compound  case  theory  remark  reaction energy [eV]
a Ge dangling bond (backed by three Ge) near the interface of GeO2 on Ge(001)  1.5 Å into the Ge from interface 2, total charge 0, reaction: Ge• + H2O → Ge-OH + H  HISS  one path at one site in one model; the released atom ends up bonded, not free; an end point may not be fully relaxed; the path dips below its end; not checked against measurements  1.04
threefold-coordinated Si with two O and one Si neighbours and an unpaired dangling bond, near the SiO2/Si(001) interface (model 2)  0.9 Å into the amorphous SiO2 from interface 1, total charge 0, reaction: Si• + HCl → Si-Cl + H  r2SCAN meta-GGA  one path at one site in one model; not checked against measurements  0.23
regular In–O bond near the interface between amorphous InGaZnO4 and amorphous Al2O3 on top of it  2.0 Å into the amorphous InGaZnO4 from interface 1, total charge 0, reaction: among the atoms of In-O + HF, a step that breaks In-O, In-O, In-O, In-O, Zn-O, O-Al and O-H and forms In-O, In-O, In-F, In-O, O-Al, O-Al and O-H  HISS  one path at one site in one model; may include a change elsewhere in the stack; not checked against measurements  -0.73
an O vacancy near the interface of Al2O3 on As-terminated In0.5Ga0.5As(001)  1.0 Å into the amorphous Al2O3 from interface 1, the upper As-terminated (001) face of In0.5Ga0.5As against Al2O3, total charge +1, reaction: H in the O vacancy → the vacancy + H on a nearby anion  HSE06 hybrid DFT  one path at one site in one model; not checked against measurements  1.47
Ga3≡N• dangling bond near the Si3N4/polar GaN interfaces  0.8 Å into the GaN from interface 2, the N face, (000-1), of GaN against Si3N4, total charge +1, reaction: N-H + H on an anion → bare N + H2  HSE06 hybrid DFT  one path at one site in one model; the end is hardly a minimum; a lower spin state wasn't relaxed; not checked against measurements  5.99
normal Si-Si linkage near the interface of Si-lattice-matched strained Si0.75Ge0.25(001) with SiO2  1.6 Å into the Si0.75Ge0.25 from interface 1, total charge 0, reaction: Si-Si + HCl → Si-Cl + H-Si  RPBE  one path at one site in one model; not checked against measurements  0.59
threefold-coordinated Si atom with one dangling bond and three N neighbours, near the interface between Si3N4 and the polar faces of Al0.25Ga0.75N  5.1 Å into the amorphous Si3N4 from interface 2, the N face, (000-1), of Al0.25Ga0.75N against Si3N4, total charge 0, reaction: Si• + HF → Si-F + H  HSE06 hybrid DFT  one path at one site in one model; the start was held apart, and is no minimum; the path dips below its start; not checked against measurements  -0.29
Si dangling bond with two Si and one O back bonds near the Si(001)/HfSiO4 interface  0.6 Å into the Si from interface 2, the lower (001) face of Si against HfSiO4, total charge 0, reaction: Si• + HF → Si-F + H  HSE06 hybrid DFT  one path at one site in one model; the released atom ends up bonded, not free; an end point may not be fully relaxed; the path dips below its start; not checked against measurements  -0.65
a regular Zn-O bond near the interface of amorphous HfO2 on amorphous InGaZn4O7  1.9 Å into the amorphous InGaZn4O7 from interface 2, total charge 0, reaction: among the atoms of Zn-O + HF, a step that breaks Zn-O, Zn-F, O-Hf, Hf-O and O-H and forms Zn-F, O-Hf, O-H and Hf-O  r2SCAN+rVV10  one path at one site in one model; may include a change elsewhere in the stack; an end point may not be fully relaxed; not checked against measurements  0.40
an O vacancy near the interface of HfO2/SiO2 on Si0.75Ge0.25(001) strained to Si  0.7 Å into the amorphous SiO2 from interface 1, the upper (001) face of Si0.75Ge0.25 against SiO2, total charge +1, reaction: among the atoms of Si-H-Si, a step that breaks Si-H and forms Si-Si and O-H  HSE06 hybrid DFT  one path at one site in one model; the products have a lower arrangement; not checked against measurements  0.90
an S vacancy near the interface of amorphous SiO2 on monolayer MoS2  1.5 Å into the monolayer MoS2 from interface 1, total charge 0, reaction: the S vacancy + H2 → 2 H on its cations  HSE06+D3(BJ)  one path at one site in one model; not checked against measurements  -0.38
missing O atom near the interface of amorphous SiO2 with amorphous InGaZnO4, atomistic model 2  0.5 Å into the amorphous InGaZnO4 from interface 2, total charge 0, reaction: among the atoms of the O vacancy + H2, a step that breaks In-Si, Zn-O and H-H and forms In-O, In-O, In-O, In-H, Zn-O, Zn-O and Si-H  RPBE  one path at one site in one model; not checked against measurements  -0.89
regular Hf–O bond near the interface between amorphous SiO2 and amorphous HfO2 on top of it  2.1 Å into the amorphous HfO2 from interface 1, total charge 0, reaction: among the atoms of Hf-O + NH3, a step that breaks Hf-O, Hf-O, Hf-O, Hf-O, Hf-O, Hf-O, Hf-O and N-H and forms Hf-O, Hf-N, Hf-O and O-H  RPBE  one path at one site in one model; an end point may not be fully relaxed; not checked against measurements  2.53
O vacancy near the interface of SiO2 on the (0001) and (000-1) faces of 4H-SiC  0.4 Å into the amorphous SiO2 from interface 2, the C face, (000-1), of 4H-SiC against SiO2, total charge +1, reaction: among the atoms of Si-H-C, a step that breaks C-H and forms C-Si and O-H  HISS  one path at one site in one model; the products have a lower arrangement; not checked against measurements  1.48
N dangling bond bonded to three Ga in the Al2O3/GaN(0001) interfacial region  1.1 Å into the GaN from interface 2, the N face, (000-1), of GaN against Al2O3, total charge 0, reaction: among the atoms of N• + H2, a step that breaks N-H and forms N-H  r2SCAN+rVV10  one path at one site in one model; not checked against measurements  0.00
Si dangling bond with two Si and one O back bonds near the Si(001)/HfO2 interface  0.4 Å into the Si from interface 1, the upper (001) face of Si against HfO2, total charge 0, reaction: Si• + HF → Si-F + H  HISS  one path at one site in one model; the released atom ends up bonded, not free; an end point may not be fully relaxed; the path dips below its start; the reactants have a lower arrangement; not checked against measurements  -1.03
threefold-coordinated Ga atom with one dangling bond and three N neighbours, near the interface between SiO2 and the polar faces of GaN  0.7 Å into the GaN from interface 1, the Ga face, (0001), of GaN against SiO2, total charge 0, reaction: Ga-H + HF → Ga-F + H2  r2SCAN meta-GGA  one path at one site in one model; the H2 is bound to the site; an end point may not be fully relaxed; the path dips below its end; not checked against measurements  -0.66
a regular Ga-O bond near the interface of amorphous HfO2 on amorphous InGa3Zn2O8  2.2 Å into the amorphous InGa3Zn2O8 from interface 1, total charge 0, reaction: Ga-O + NH3 → Ga-NH2 + H-O  RPBE  one path at one site in one model; the products have a lower arrangement; not checked against measurements  0.91
regular Al–O bond near the interface between amorphous In3GaZn2O8 and amorphous Al2O3 on top of it  0.0 Å into the amorphous Al2O3 from interface 1, total charge 0, reaction: among the atoms of Al-O + H2, a step that breaks In-O, In-O, Zn-O, O-Al, O-Al, Al-O and H-H and forms Ga-H, Ga-O, In-H, Zn-O, Zn-O, O-Al, O-H and Al-O  r2SCAN meta-GGA  one path at one site in one model; may include a change elsewhere in the stack; not checked against measurements  0.38
an O vacancy near the interface of amorphous ZrO2 on amorphous SiO2  1.2 Å into the amorphous ZrO2 from interface 1, total charge +1, reaction: H in the O vacancy → the vacancy + H on a nearby anion  HSE06 hybrid DFT  one path at one site in one model; an end point may not be fully relaxed; the products have a lower arrangement; not checked against measurements  2.37
a regular Si-Si bond near the interface of Si4O5N2 on Si(001)  0.1 Å into the amorphous Si4O5N2 from interface 2, total charge 0, reaction: Si-Si + H2 → Si-H + H-Si  HISS  one path at one site in one model; not checked against measurements  1.09
a regular Si-N bond near the interface of Si2N2O on Si(001)  2.2 Å into the amorphous Si2N2O from interface 1, total charge 0, reaction: Si-N + HF → Si-F + H-N  RPBE  one path at one site in one model; the bonds that change differ from those named; may include a change elsewhere in the stack; not checked against measurements  -1.53
near-interface oxygen vacancy in a-Al2O3/a-InGa3Zn2O8  1.7 Å into the amorphous InGa3Zn2O8 from interface 2, total charge 0, reaction: the O vacancy + H2 → 2 H on its cations  r2SCAN+rVV10  one path at one site in one model; not checked against measurements  -0.12
near-interface oxygen vacancy in a-HfO2/a-In2O3  1.0 Å into the amorphous HfO2 from interface 1, total charge +2, reaction: among the atoms of H in the O vacancy + H on a nearby anion, a step that breaks In-H, Hf-H and O-H and forms In-H, Hf-H and O-H  HSE06 hybrid DFT  one path at one site in one model; not checked against measurements  0.00